With PBEsol, we obtain for Ga2AlB2P5 (space group R3m) (R3m order with 43% unlike pairs) a total energy with respect to the R3m configuration with 14% unlike-atom pairs of 11.49 meV/atom.